When a neutral Al-on-Ga antisite (site 2 of 3) in Ga2AlSb3 (space group Pmm2) (24-atom cell, from the pure elements) is calculated with r2SCAN, the energy of formation is -0.06 eV.
When a neutral Sc vacancy defect (Vac$_{\mathrm{Sc}}$) (site 1 of 2) in YSc$_2$In$_3$N$_6$ (space group P4mm) (48-atom cell, from the pure elements) is calculated with r2SCAN, the energy of formation is 9.68 eV.
When a V_{Te}⁰ center (site 3 of 4) in Pb₆SSeTe₄ (space group No. 1) (36 atoms per supercell, pure elements as reference) is calculated with LDA (remark: doubtful: it includes the strain energy of another functional's geometry), the energy of formation is 2.18 eV.
We ran r2SCAN+rVV10 on a neutral Fe vacancy in Hf6FeNi (space group C2/m) (32-atom cell, from the pure elements) and found that its energy of formation is 0.75 eV.
We ran r2SCAN on a neutral As vacancy defect (Vac$_{\mathrm{As}}$) (site 6 of 6) in GaAlAs$_2$ (space group Pm) (48-atom cell, from the pure elements) and found that its energy of formation is 4.04 eV.
We ran PBEsol on a neutral Hg vacancy defect (Vac$_{\mathrm{Hg}}$) in BeCdHgTe$_3$ (space group Cm) (36-atom cell, from the pure elements) (remark: doubtful) and found that its energy of formation is 1.57 eV.
We ran HSE06 on a neutral Rh vacancy defect (Vac$_{\mathrm{Rh}}$) in CaLaRh$_2$ (space group P4/mmm) (32-atom cell, from the pure elements) (remark: doubtful: it includes the strain energy of another functional's geometry) and found that its energy of formation is 0.98 eV.
We ran rev-vdW-DF2 on a neutral In vacancy defect (Vac$_{\mathrm{In}}$) (site 1 of 2) in In$_3$AlAs$_4$ (space group I-42m) (40-atom cell, from the pure elements) (remark: doubtful: it includes the strain energy of another functional's geometry) and found that its energy of formation is 3.10 eV.